DFT results

hexagonal MgZnO2 (P-6m2, #187), -1% biaxial strain in the (10-10) plane / rigid-ion Morse (force field) / strain energy per atom 1.087 meV/atom / mean in-plane stress σ∥ (positive = tensile) -1.602 GPa
orthorhombic CaSn (Cmcm, #63), -1% uniaxial strain along [001] / PET-OMat-S (machine-learned potential) / strain energy per atom 0.561 meV/atom / uniaxial stress (+ tensile, − compressive) -0.565 GPa
GeSe, sheet, +2.25% biaxial strain in its plane / PBE / strain energy per atom 4.639 meV/atom / mean in-plane stress (σxx + σyy)/2 (negative in compression) 0.596 N/m
orthorhombic GeSnO4 (Cmmm, #65), +1.5% uniaxial strain along [010] / SevenNet-l3i5 (machine-learned potential) / strain energy per atom 2.694 meV/atom / uniaxial stress (+ tensile, − compressive) 4.996 GPa
monoclinic LaYNb2O8 (C2, #5), -1.5% uniaxial strain along [010] / PBE / strain energy per atom 1.320 meV/atom / uniaxial stress (+ tensile, − compressive) -2.107 GPa
tetragonal ZrO2 (P4_2/nmc, #137), +3% biaxial strain in the (001) plane, other dimensions held / r2SCAN+SOC / strain energy per atom 35.90 meV/atom / mean in-plane stress σ∥ (positive = tensile) 15.93 GPa
MnP-type NiGe, -1.2% biaxial strain in the (001) plane / MACE-MPA-0 (machine-learned potential) / strain energy per atom 2.243 meV/atom / mean in-plane stress σ∥ (positive = tensile) -2.215 GPa
Ga4P3As (P-4m2), -0.8% biaxial strain in the (001) plane / r2SCAN+D3(BJ) / strain energy per atom 1.246 meV/atom / mean in-plane stress σ∥ (positive = tensile) -1.198 GPa